With PBEsol, we obtain for FeB-type TiSi(001) (9.9 Å thick film) a work function φ of 4.14 eV.

With PBE, we obtain for the (100) surface of La2Sb in I4/mmm (9.3 Å film) a work function φ of 2.82 eV.

With LDA, we obtain for a sheet of Janus PtSSe in P3m1 (4 layers) (remark: doubtful) a work function φ of 5.68 eV.

Calculations on As substituting for Te (next to 2 Bi and 4 Sb) in a sheet of BiSbTe3 (8.33% As) with HSE06 yield a work function φ of 5.34 eV.

Calculations on a film, in (001) orientation, of Ba2IrO4 (film thickness ~13 Å, plane indexed on the ordered lattice) with PBEsol yield a work function φ of 2.07 eV.

Calculations on ThRhSi3(100) in I4mm, no. 107 (6.4 Å thick film) with PBEsol yield a work function φ of 3.96 eV.

Calculations on TaNbN(11-20) in P3m1, no. 156 (4.6 Å thick film) with r2SCAN yield a work function φ of 3.48 eV.

With r2SCAN, we obtain for a 2D form of TaPtS3Se in Pm, no. 6 (1 ML) a work function φ of 5.00 eV.

Calculations on the (001) surface of CuS in Cmcm (21.1 Å film) with LDA yield a work function φ of 4.00 eV.

With PBEsol, we obtain for L10 FeNi(110) in P4/mmm, no. 123 (5.2 Å thick film) a work function φ of 4.76 eV.

Calculations on PtNi2Cu2Al5(11-20) in P3m1, no. 156 (4.0 Å thick film) with LDA yield a work function φ of 4.74 eV.

With LDA, we obtain for FeB-type TiB(001) (6.8 Å thick film) a work function φ of 3.88 eV.

With PBE, we obtain for Ga(010) in Cmce, no. 64 (11.5 Å thick film) a work function φ of 4.44 eV. In experiments on Ga (Cmce), the work function is 4.1 eV.

With LDA, we obtain for IrPtAu2(11-20) in P-6m2, no. 187 (4.1 Å thick film) a work function φ of 5.38 eV.

With LDA, we obtain for the (100) surface of Ca4Bi2O in I4/mmm (7.1 Å film) a work function φ of 3.11 eV.

Calculations on anti-NiAs-type NbN(11-20) (6.0 Å thick film) with PBE yield a work function φ of 3.81 eV. In experiments on NbN (phase not stated), the work function is 3.92 eV.